With PBEsol+U, we obtain for Ag5Co2F12 (space group C2/m) a strongest infrared line of 557 cm-1, a strongest infrared line's intensity of 1065 km/mol, a total infrared intensity of 4276 km/mol and a highest polar longitudinal frequency of 603 cm-1.